Simulation summary

At the r2SCAN level, phosphorus grain boundary diffusion in fcc copper at the Σ9 (221)[1-10] symmetric tilt GB (remark: this method missed its lab check) shows a diffusion activation energy along [1-10], including any defect formation of 0.85 eV, a diffusion activation energy along [11-4], including any defect formation of 1.38 eV, an activation energy difference relative to bulk diffusion, along the easiest direction of -0.66 eV and a ΔQ + E$_{seg}$ for the direction of lowest activation energy, with ΔQ = Q$_{gb}$ − Q$_{bulk}$ of -1.26 eV.